Calculated properties

Task: estimate the r²SCAN+U result for cubic NbFeCaSrO6 (space group F-43m).
Answer: net spin moment 0.00 Bohr magnetons per atom

Task: estimate the PBE result for rhombohedral ScCsS2 (space group R-3m).
Answer: net spin moment 0.00 Bohr magnetons per atom

Q: What does HSE06 give for trigonal Ga2Dy4Sr9O18 (space group P-3c1) (remark: 4f moments left out)?
A: The net spin moment is 0.00 Bohr magnetons per atom.

Task: estimate the r²SCAN+rVV10 result for tetragonal SnCaF4 (space group P4/nmm).
Answer: net spin moment 0.00 Bohr magnetons per atom